Calculated properties

| compound | space group | theory | avg. Bader charge (Y) [e] | avg. Bader charge (Ru) [e] | avg. Bader charge (Sb) [e] |
|---|---|---|---|---|---|
| YRuSb2 | No. 129 | r²SCAN | 1.72 | -0.75 | -0.49 |